First-principles data

| crystal | space group | method | ΔHf [eV atom⁻¹] |
|---|---|---|---|
| WNbC2 | P31m | r2SCAN+SOC | -0.09 |
| AgCd2Ga | R3m | PET-MAD-S 1.6 (machine-learned potential) | 0.03 |